Simulation summary

Sr5P4 (Cmce)
functional: r²SCAN and r²SCAN+rVV10
highest polar longitudinal optical phonon frequency: 280 cm^-1

Sr₅As₃H (P6₃/mcm, No. 193)
functional: r²SCAN and r²SCAN+rVV10
highest polar longitudinal optical phonon frequency: 663 cm^-1

NdVO₄ (I4₁/amd, No. 141)
functional: r²SCAN
highest polar longitudinal optical phonon frequency: 955 cm^-1

KUO3 (Pm-3m)
functional: r²SCAN+U and HSE06
highest polar longitudinal optical phonon frequency: 743 cm^-1

Mg₆VO₈ (Fm-3m, No. 225)
functional: r²SCAN+U and HSE06
highest polar longitudinal optical phonon frequency: 737 cm^-1

β-K2SO4-type Cs₂ZnCl₄
functional: r²SCAN and r²SCAN+rVV10
highest polar longitudinal optical phonon frequency: 314 cm^-1

Hf₂Pt₂AlSb (I-42d, No. 122)
functional: r²SCAN
highest polar longitudinal optical phonon frequency: 292 cm^-1

layered LiNbO₂
functional: r²SCAN
highest polar longitudinal optical phonon frequency: 733 cm^-1